{"compound": "Zn2ZrTi", "space_group": "P4mm", "method": "PBEsol", "direction-averaged ρλ [10⁻¹⁶ Ω m²]": 11.62, "in-plane ρ0 × λ (⊥ c) [10⁻¹⁶ Ω m²]": 9.096, "product of resistivity and electron mean free path along the c direction [10⁻¹⁶ Ω m²]": 26.10, "ν (Hill average)": 0.305, "speed of sound (longitudinal, polycrystalline) [km/s]": 5.036, "transverse wave speed cT in a polycrystalline solid [km/s]": 2.667}
{"compound": "Ce2O2Se", "space_group": "P-3m1, #164", "system": "at the lattice parameters of Ce2O2S", "method": "PBEsol+SOC", "N(E) within ~0.2 eV of EF [states/eV per atom]": 2.091, "largest atomic spin magnetic moment [μB]": 0.758, "highest atom-resolved orbital moment mL in absolute value [μB]": 0.584}
{"compound": "Pd2Ag3", "space_group": "C2/m", "method": "r²SCAN+D3(BJ)+SOC", "N(E) within ~0.2 eV of EF [states/eV per atom]": 0.277}
{"compound": "Cs2Na2Mg4AsP3", "space_group": "I4mm, #107", "method": "PBEsol", "remark": "doubtful", "low-frequency dielectric constant": 13.1}